Calculated properties

Within PBEsol, a N atom occupying an O lattice site in quadruple perovskite Cu3Ru4LaO12 (1/24 substitution) is found to have a N(E) within ~0.4 eV of EF of 0.710 states/eV per atom.
IrY4Si7 (P-6m2) (dopant pair: middle) was studied in PBEsol (remark: doubtful), where its N(E) within ~0.4 eV of EF equals 0.349 states/eV per atom.
Within SCAN+rVV10, BiYLaTe (R3m) is found to have a N(E) within ~0.4 eV of EF of 0.432 states/eV per atom.
Within r2SCAN, an In atom occupying a Sn lattice site in SnCu4Ag (F-43m) (1/4 substitution) is found to have a N(E) within ~0.4 eV of EF of 0.356 states/eV per atom.
A neutral Ti antisite on the Co site (site 2 of 4) in Al2Co8WTi (P3m1) (36-atom supercell) was studied in r2SCAN, where its N(E) within ~0.4 eV of EF equals 0.930 states/eV per atom, its spin polarisation near the Fermi level equals -32.44 %, its net spin magnetic moment per cell equals 36.19 Bohr magnetons and its largest atomic spin magnetic moment equals 1.829 Bohr magnetons.
Within HISS, a neutral Ga vacancy (12-fold site) in Zr3IrGa5 (P31m) (27-atom cell) is found to have a N(E) within ~0.4 eV of EF of 0.264 states/eV per atom.
Within LDA, the (110) face of AlY3N (Cmcm) (6.8-Å-thick slab) is found to have a N(E) within ~0.4 eV of EF of 0.884 states/eV per atom.
A neutral Sn-on-Mo antisite in MoSn5 (I4/mcm) (24-atom cell) was studied in PBEsol, where its N(E) within ~0.4 eV of EF equals 0.453 states/eV per atom.
Ta2Hf2TeSe (Imma) was studied in r2SCAN+SOC, where its N(E) within ~0.4 eV of EF equals 0.559 states/eV per atom.
Within PBEsol, a Zr atom occupying an Ir lattice site in D019 Ir3Mo (doped with 16.7% zirconium) is found to have a N(E) within ~0.4 eV of EF of 0.738 states/eV per atom.
A neutral Ga vacancy in Ti3Co2Ga3 (P31m) (24-atom cell) was studied in HSE06, where its N(E) within ~0.4 eV of EF equals 0.374 states/eV per atom.
Within r2SCAN, an Al atom occupying a Pt lattice site (next to 8 Pt and 4 Zn) in ZnPd2Pt5 (I4/mmm) (1/25 substitution) is found to have a N(E) within ~0.4 eV of EF of 0.855 states/eV per atom.